Simulation summary

DFT-r2SCAN run on hexagonal RePt (P-6m2) finished: ρ = 21.38 g/cc, formation energy with respect to competing phases = 191 meV atom⁻¹, crystal binding energy relative to isolated atoms = 6.62 eV per atom, DOS at the Fermi level = 0.81 per eV per atom
DFT-r2SCAN run on orthorhombic CaBi2O6 (Pnma) finished: ρ = 7.38 g/cc, formation energy with respect to competing phases = 16 meV atom⁻¹, crystal binding energy relative to isolated atoms = 4.12 eV per atom
r²SCAN+rVV10 run on LaTa3W2MoS12 (P-1) finished: ρ = 6.32 g/cc, crystal binding energy relative to isolated atoms = 5.92 eV per atom
DFT-r2SCAN run on tetragonal HgCd2ZnO4 (I-4) finished: ρ = 7.51 g/cc, formation energy with respect to competing phases = 111 meV atom⁻¹, crystal binding energy relative to isolated atoms = 2.97 eV per atom
DFT-r2SCAN run on monoclinic Pt3GeO8 (C2/m) finished: ρ = 10.45 g/cc, formation energy with respect to competing phases = 10 meV atom⁻¹, crystal binding energy relative to isolated atoms = 4.55 eV per atom
DFT-r2SCAN run on hexagonal LiNiSn (P63/mmc) finished: ρ = 6.74 g/cc, formation energy with respect to competing phases = 24 meV atom⁻¹, crystal binding energy relative to isolated atoms = 3.46 eV per atom, DOS at the Fermi level = 0.36 per eV per atom
DFT-r2SCAN run on orthorhombic ScAgAl3 (Cmmm) finished: ρ = 4.45 g/cc, formation energy with respect to competing phases = 155 meV atom⁻¹, crystal binding energy relative to isolated atoms = 3.76 eV per atom, DOS at the Fermi level = 0.55 per eV per atom
DFT-r2SCAN run on tetragonal AgZn6Al17O32 (P-4m2) finished: ρ = 4.57 g/cc, formation energy with respect to competing phases = 47 meV atom⁻¹, crystal binding energy relative to isolated atoms = 5.79 eV per atom
DFT-r2SCAN run on Mg3In4N6 (P-3m1) finished: ρ = 5.65 g/cc, formation energy with respect to competing phases = 75 meV atom⁻¹, crystal binding energy relative to isolated atoms = 3.68 eV per atom
DFT-r2SCAN run on orthorhombic Zr3NbMoMnGe3 (P212121) finished: ρ = 7.62 g/cc, formation energy with respect to competing phases = 49 meV atom⁻¹, crystal binding energy relative to isolated atoms = 5.55 eV per atom, DOS at the Fermi level = 0.46 per eV per atom
DFT-r2SCAN run on tetragonal Co8Pt16BP3 (P4mm) finished: ρ = 15.52 g/cc, formation energy with respect to competing phases = 72 meV atom⁻¹, crystal binding energy relative to isolated atoms = 5.38 eV per atom, DOS at the Fermi level = 0.45 per eV per atom
DFT-r2SCAN run on orthorhombic Mn7Ni2Al7 (Pmm2) finished: ρ = 5.37 g/cc, formation energy with respect to competing phases = 67 meV atom⁻¹, crystal binding energy relative to isolated atoms = 3.88 eV per atom, DOS at the Fermi level = 0.43 per eV per atom
DFT-r2SCAN run on trigonal Si36B2C33O (P31m) finished: ρ = 3.18 g/cc, formation energy with respect to competing phases = 46 meV atom⁻¹, crystal binding energy relative to isolated atoms = 6.33 eV per atom
DFT-r2SCAN run on Sr2Pt(OH)2S2 (P21/c) finished: ρ = 5.03 g/cc, formation energy with respect to competing phases = 62 meV atom⁻¹, crystal binding energy relative to isolated atoms = 4.54 eV per atom
DFT-r2SCAN run on rhombohedral CsRbHg (R3m) finished: ρ = 3.39 g/cc, formation energy with respect to competing phases = 65 meV atom⁻¹, crystal binding energy relative to isolated atoms = 0.74 eV per atom, DOS at the Fermi level = 0.43 per eV per atom
DFT-r2SCAN run on Fe7Cu2 (Fmmm) finished: ρ = 8.16 g/cc, formation energy with respect to competing phases = 32 meV atom⁻¹, crystal binding energy relative to isolated atoms = 4.46 eV per atom, DOS at the Fermi level = 0.64 per eV per atom
DFT-r2SCAN run on tetragonal LuScTi4Ni8Pd10 (P4/mmm) finished: ρ = 9.77 g/cc, formation energy with respect to competing phases = 101 meV atom⁻¹, crystal binding energy relative to isolated atoms = 4.94 eV per atom, DOS at the Fermi level = 0.27 per eV per atom
DFT-r2SCAN run on monoclinic Sc2Hf4TiTaN10 (Cm) finished: ρ = 9.47 g/cc, crystal binding energy relative to isolated atoms = 7.06 eV per atom, DOS at the Fermi level = 0.057 per eV per atom
DFT-r2SCAN run on cubic NiTi4S8 (F-43m) finished: ρ = 3.52 g/cc, formation energy with respect to competing phases = 13 meV atom⁻¹, crystal binding energy relative to isolated atoms = 5.02 eV per atom, DOS at the Fermi level = 0.19 per eV per atom
DFT-r2SCAN run on tetragonal Cu2O (I4/mmm) finished: ρ = 6.19 g/cc, formation energy with respect to competing phases = 170 meV atom⁻¹, crystal binding energy relative to isolated atoms = 3.89 eV per atom [observed: Cu2O (Pn-3m): cohesive energy 3.77 eV per atom (heats of formation); Cu2O (cubic, Pn-3m): density 6 g/cm³]
DFT-r2SCAN run on AlZr4S8 (R-3m) finished: ρ = 3.94 g/cc, formation energy with respect to competing phases = 92 meV atom⁻¹, crystal binding energy relative to isolated atoms = 5.49 eV per atom, DOS at the Fermi level = 0.23 per eV per atom
r²SCAN+rVV10 run on monoclinic BiZn2O3(OH)3 (P21/m) finished: ρ = 5.98 g/cc, formation energy with respect to competing phases = 35 meV atom⁻¹, crystal binding energy relative to isolated atoms = 3.72 eV per atom
DFT-r2SCAN run on Y5SiSe4 (I4/m) finished: ρ = 5.40 g/cc, formation energy with respect to competing phases = 0 meV atom⁻¹, crystal binding energy relative to isolated atoms = 5.42 eV per atom, DOS at the Fermi level = 0.39 per eV per atom
DFT-HSE06 run on orthorhombic Ho4GaSbS9 (Aea2) finished: ρ = 5.83 g/cc, formation energy with respect to competing phases = 2 meV atom⁻¹ [observed: density 5.874 g/cm³ (orthorhombic, calculated from X-ray cell)]